Calculations on orthorhombic VMoP2 (space group Imm2, orthorhombic) with optB88-vdW yield a volume per atom of 14.1 A^3/atom. Calculations on MgHg3SeTe3 (space group R3m) with DFT (PBEsol) yield a volume per atom of 32.8 A^3/atom. With EAM (force field), we obtain for Pt2Au (space group I4/mmm) a volume per atom of 15.8 A^3/atom. With OFR2, we obtain for MgPt6Al (space group P4/mmm) a volume per atom of 14.8 A^3/atom.